DFT results

compound  system  functional  remark  result
transition state of the gas-phase reaction Hf(CH3O)(MeCp)2(CH3) + SiH3OSiOSiH3 → Hf(Si(CH3)(OSiH3)2)(CH3O)(MeCp)2  singlet path; second reactant: a molecular model of a twofold Si, which is a silylene; surface modeled: silica  ωB97X-D3(BJ)  -  distance between the Hf and C atoms of the bond being broken 2.31 Å; MBO(Hf–C) for the breaking bond 0.94; distance between the Hf and Si atoms of the bond being made 3.51 Å; MBO of the forming Hf–Si bond 0.21; distance between the Si and C atoms of the bond being made 2.79 Å; MBO of the forming Si–C bond 0.15
amorphous SiO2 with an amorphous ZrO2 overlayer  O atom (bonded to 3 Zr at 1.96 to 2.18 Å; 3.3 Å from the defect's centre; 1.5 Å into the amorphous ZrO2 from the interface) at an O vacancy (charge +1; spin moment 1 μB; 2.8 Å into the amorphous ZrO2 from the interface) in a stack  r2SCAN ΔSCF on HSE06 geometries  atoms' shifts narrowly missed their lab check; one small model of the interface; the mean of any spin-split line; includes a wider rearrangement of the stack; atoms move off their sites  XPS binding-energy shift of O 1s from the same atom's defect-free value 0.63 eV
the aqueous cleavage of the Ga-N bond of GaCl2(H2O)-NH2 (a cluster model of GaN) by HCl  3 further explicit waters, etchant at 1 mol/L, its parts already together, a path on which the metal first binds the new group  ωB97M-V/C-PCM//B3LYP-D4  this method missed its lab check; the metal has fewer neighbors than in many solids, so may react far more easily than its film; the metal may hold too few waters; ωB97M-V's barriers on metals are below measured ones  largest free energy barrier at 25 °C measured from the reactants or any preceding minimum 41.4 kJ mol⁻¹; log₁₀(k_TST/s⁻¹) per bond (25 °C, [preassociated etchant] = 1 M) 5.5
amorphous indium-gallium oxide (1:2 In:Ga)  O atom (bonded to 1 In and 2 Ga; 3.04 Å from the defect) at an O vacancy holding one H (charge +1; as H on metal; the missing O was bonded to 2 In and 1 Ga; nearest metals Ga at 1.9 Å, In at 2.7 Å, Ga at 3.0 Å, Ga at 3.2 Å and In at 3.2 Å)  r2SCAN  not checked against measurements; a learned potential made the glass; without the cell's charged background, about 0.2 eV higher per unit of positive charge; with the core hole its sign may differ  initial-state O 1s binding energy relative to the average for oxygen in the defect-free film -0.20 eV; O 1s BE shift (initial state only, same atom, defective minus pristine) -0.04 eV
amorphous indium-zinc oxide (1:1 In:Zn)  90 O atoms, defect-free, quenched sample 7  r2SCAN  not checked against measurements; a learned potential made the glass  initial-state ΔBE(O 1s), avg. of the 11 atoms bonded to 1 In + 3 Zn vs. avg. of all O 0.13 eV
wurtzite zinc oxide  missing zinc atom complexed with sulfur incorporated on the oxygen sublattice, charge -1, spin 1/2, about Cs symmetry, nucleus: O with 4 Zn at 1.96 to 1.98 Å, 3.48 Å from the atom with the most spin, mean of 2 alike  HSE06  this charge is never the stable one  ¹⁷O principal hyperfine coupling constant (smallest in magnitude) 0.17 MHz; ¹⁷O principal hyperfine coupling constant (middle by magnitude) 0.21 MHz; oxygen-17 hyperfine interaction tensor eigenvalue farthest from zero -7.93 MHz; core correction A1c to the ¹⁷O Fermi-contact hyperfine coupling 2.21 MHz
HCl-treated TiO2 anatase (101) (bare before treatment, 7.8 HCl/nm² adsorbed)  1.16 nm² cell  r2SCAN+rVV10  a rebuilt layer, which a real surface needn't reach  mean Bader charge per added chlorine atom bonded to 1 Ti -0.57 e; average Cl–Ti distance for added Cl with 1 bonded Ti neighbours 2.284 Å
two-layer ZrSSe-on-GaSe stack in AbbA CbA order, S-Zr-Se from the bottom within ZrSSe  sites lettered from the bottom, anions in capitals, strained to a common lattice  LDA  not checked against measurements  E_VBM − E_vac (top side) -6.005 eV; conduction band minimum relative to the top vacuum level -5.486 eV
amorphous SrTiO3  reaction Sr-O + HF → Sr-F + H-O of one molecule with one Sr-O bond, at one 2.66 Å bond picked for a low transition state, with the attacked Sr bonded to 7 O, and the leaving O to 1 Ti and 3 Sr at angles of 81°, 107° and 136° to the bond  r2SCAN+rVV10  a learned potential made the glass; other bonds change too; the molecule falls apart with no barrier; the attacked bond doesn't fully break  zero-point energy correction to the reaction energy (relative to the free gas and the empty glass) 0.08 eV
γ-InSe (R3m) doped with As on 6.25% of the Se sites (1.1×10²¹ cm⁻³)  bulk layered crystal, periodic array of neutral dopants, site beside 3 In (in its layer's lower half, along z), at the undoped r2SCAN+rVV10 lattice, site symmetry 3m, no spin-orbit coupling  LAK on r2SCAN+rVV10 geometries  the same calculation in HSE06 missed its lab check; another form is close in energy, and other methods may prefer it  computed change in the gap between the host-like VBM and CBM on doping -0.155 eV
rhenium solute at the Σ3[1-10](111) symmetrical tilt grain boundary in body-centered cubic tungsten  most stable interstitial site, one solute atom per 0.70 nm²  r2SCAN  this method missed its lab check  dopant or impurity segregation energy, bulk W substitutional site as zero (negative if trapped) 0.46 eV
amorphous mixed oxide of indium, gallium and zinc in the atomic proportions 2:3:1  Ga atom (neighbours O at 1.80, 1.84, 1.87 and 1.90 Å; nearest metal In at 3.04 Å; 4.0 Å from the defect) at an O vacancy with one H 2.3 Å away (charge 0; as H on metal; the missing O was bonded to 2 In and 1 Ga; the metals nearest to the vacant site are Ga at 1.6 Å, In at 1.9 Å, In at 3.3 Å, In at 3.4 Å and Ga at 3.6 Å)  LAK on r2SCAN geometries  a learned potential made the glass; this form is never the stable one in HSE06  s-projected atomic spin population (PAW sphere) 0.002 electrons; p-orbital spin population in the atom's PAW sphere 0.002 electrons; d contribution to the atomic spin moment inside the PAW sphere 0.001 electrons
bare Ru(0001)  O atom (bonded to C and Hf) of intact adsorbed Hf(OEt)4, coverage 0.63 per nm²  r2SCAN ΔSCF on r2SCAN+rVV10 geometries  its lab check passed, but had no case like this  binding energy of the O 1s photoemission line (zero at the Fermi level, calibrated using one measured line) 531.14 eV
amorphous mixed oxide of indium, gallium and zinc in the atomic proportions 2:1:2  O atom (bonded to 2 In, 1 Ga and 1 Zn at 2.00 to 2.43 Å), defect-free, quenched sample 6  r2SCAN  such values missed their lab check; a learned potential made the glass  nuclear quadrupole coupling constant C_Q of ¹⁷O -3.58 MHz; electric field gradient asymmetry parameter 0.67
wurtzite gallium nitride  palladium incorporated on the gallium sublattice, charge 0, spin 3/2, about C3v symmetry, nucleus: Ga with 4 N at 1.95 to 1.96 Å, 5.18 Å from the atom with the most spin  r2SCAN on HSE06 geometries  the isotropic part lacks core polarization; in a test radical the isotropic part was over 25% off the all-electron value  ⁶⁹Ga isotropic hyperfine coupling -1.90 MHz; dipolar hyperfine coupling T(⁶⁹Ga) (A∥ = A_iso + 2T) 0.14 MHz
dried amorphous SiO2, with strained, exposed Si and 1.4 free OH per nm²  N atom (bonded to 2 C and Zr) of intact adsorbed ZrCp(NMe2)3, coverage 0.69 per nm²  r2SCAN ΔSCF on r2SCAN+rVV10 geometries  not checked against measurements; one small patch, and a learned potential made the glass; the surface is metastable, as it has a lower form; partly dissociated, with a bond stretched by over 18%; at best metastable, as a reacted form is lower  N 1s core-level shift (CLS) vs. gas-phase CpZr(NMe2)3 N bonded to 2 C and Zr, mean of 3 alike atoms 1.66 eV; initial-state part of the N 1s shift (relative to N bonded to 2 C and Zr in gaseous ZrCp(NMe2)3, a mean over 3 such atoms) 2.38 eV; final-state (screening) part of the N 1s shift (relative to N bonded to 2 C and Zr in gaseous ZrCp(NMe2)3, a mean over 3 such atoms) -0.72 eV